Simulation summary

We ran r2SCAN on MgMoSe<sub>4</sub> (P2/c, no. 13) (remark: without LO-TO splitting) and found that its top optical phonon is 278 cm⁻¹.

We ran PBEsol on Ni2AuCd (P4/mmm) (+1% uniaxial strain along [100], other dimensions held) (remark: without LO-TO splitting) and found that its top optical phonon is 226 cm⁻¹.

When Zn<sub>2</sub>CdHgS<sub>3</sub>Se (Amm2, no. 38) (+2.25% biaxial strain parallel to (100)) is calculated with PBEsol (remark: without LO-TO splitting), the top optical phonon is 286 cm⁻¹.

When ScLu2AlO6 (C2/m) is calculated with MACE-MPA-0+D3(BJ) (machine-learned potential) (remark: without LO-TO splitting), the top optical phonon is 714 cm⁻¹.

We ran PBEsol on InAl<sub>3</sub>P<sub>4</sub> (P3m1, no. 156) ([0001]–[1-100] shear strain: +4.5%) (remark: without LO-TO splitting) and found that its top optical phonon is 450 cm⁻¹.

When tetragonal BiOI (P4/nmm, no. 129) is calculated with r2SCAN+D3(BJ) (remark: without LO-TO splitting), the top optical phonon is 449 cm⁻¹.

When HgCd4STe4 (R3m) (+0.8% biaxial strain in the (0001) plane) is calculated with PBEsol (remark: without LO-TO splitting), the top optical phonon is 262 cm⁻¹.

When HfPtPdZn (I-4m2, no. 119) is calculated with PET-OMat-S (machine-learned potential) (remark: without LO-TO splitting), the top optical phonon is 172 cm⁻¹.

We ran LDA on CuAsS (P-3m1, no. 164) (remark: without LO-TO splitting) and found that its top optical phonon is 360 cm⁻¹.

When TaNbN (P-3m1, no. 164) is calculated with PET-MAD-S 1.6 (machine-learned potential) (remark: without LO-TO splitting), the top optical phonon is 547 cm⁻¹.

We ran r2SCAN on Co<sub>2</sub>Al<sub>3</sub> (P-3m1, no. 164) (remark: without LO-TO splitting) and found that its top optical phonon is 394 cm⁻¹.

We ran PET-OMat-S (machine-learned potential) on Sr<sub>2</sub>TiGeO<sub>6</sub> (Fm-3m, no. 225) (remark: without LO-TO splitting) and found that its top optical phonon is 778 cm⁻¹.